Computed values

Crystal, Case, Method, Remark, Adsorption energy relative to that on the clean surface (positive = destabilized) [eV]
N2 adsorbed on Ru(0001) precovered with 2.5 acac per nm², "1.59 nm² cell, acac: acetylacetonate", rev-vdW-DF2, this method missed its lab check on clean surfaces; the clean surface's cell may differ in width, 0.01